Calculated properties

Within r²SCAN+U, Cu2NiIrO6 [R3] is found to have an E_f of -0.87 eV/atom.

Al3Te3I [Pnma] was studied in r²SCAN+rVV10 shifted to the HSE06 gap, where its refractive index at 589 nm for light polarized along a equals 2.80, its refractive index for 589 nm light polarised parallel to the b-axis equals 2.82 and its c-axis refractive index at 589 nm equals 2.72.

HoMoO4Cl [C2/m] was studied in r2SCAN, where its mh* along c equals 0.56 m₀.

TaNb2W3Mo6 [Immm] was studied in r2SCAN, where its ε2^inter(0.5 eV) equals 42, its ε2^inter(0.75 eV) equals 33, its ε2^inter(1 eV) equals 34, its ε2^inter(1.25 eV) equals 35, its ε2^inter(1.5 eV) equals 34 and its ε2^inter(2 eV) equals 21.

Within r2SCAN, LaZrPt [P4/nmm] is found to have a N(EF) of 0.78 per eV per atom.

Within r2SCAN, YBi2SbO8 [Cmmm] is found to have a Vzz(Sb) of -5.59 ×10²¹ V/m², an EFG asymmetry (Sb) of 0.16, a magnitude of CQ(Sb) of 73.4 MHz and a highest Sb NQR frequency of 21.9 MHz.

CaBiO2Br [P21/m] was studied in r2SCAN, where its ΔE(VB1–VB2) equals 0.30 eV.

Within r2SCAN, YCu2Se3 [C2/m] is found to have a ρλ along the worst axis of 73.2 ×10⁻¹⁶ Ω m².